Sn3Pb3S2Te4 (Pm) was studied in HSE06, where its avg. distance from S to its 6 NNs equals 3.037 Å.